Calculated properties

isolated neutral Cr–Sn diatomic system, lowest-energy state found, with respect to the isolated atoms by scalar-relativistic r²SCAN (remark: not checked against measurements) => interaction energy (2.2 Å apart) -0.420 eV, interaction energy (2.4 Å apart) -1.071 eV